DFT results

[DFT (r2SCAN)] CuGe2As3 (Cc): shortest Cu nearest-neighbour distance = 2.339 Å, largest Cu–ligand distance in the first coordination shell = 2.361 Å
[DFT (PBEsol)] NiEuSi3 (I4mm): maximum site-projected spin moment = 6.417 Bohr magnetons
[hybrid DFT (HSE06)] NiCa4S6 (R-3c): theoretical minimum vertical band gap = 1.008 eV
[r²SCAN+D3(BJ)-ATM] C14H4S12 (P-1): electron band mass = 2.49 mₑ